First-principles data

compound & system & theory & remark & lower bound on the transition state's imaginary frequency [cm-1] \\
\hline
hydrogen-terminated germanium (110) with one Ge-H bond per top-layer atom & etch step (*Ge)(*GeH)2Ge• + PF5(g) → (*Ge)(*GeH)2GeF + PF4(g) (the dangling bond taking F from PF5), cell area 1.36 nm² & r²SCAN+rVV10 & so low a frequency is only rough & 125 \\
Si0.5Ge0.5(100)-(2×1):F (one F per dimer atom) & etch step F2(g) → F (on a further Ge) + F (on the site's neighbour Si and a further Ge), with the surface's Si-Ge parted (the first reaction of F2 near the Si-Si back bond of (*Si)2SiF2; once the site has reacted with 1 F2), near the site: one Si that starts bonded to Si at 2.33, Ge at 2.39, Ge at 2.39 and Ge at 2.40 Å, 1.22 nm² cell & r²SCAN+rVV10 & one random arrangement of the alloy; so low a frequency is only rough & 113 \\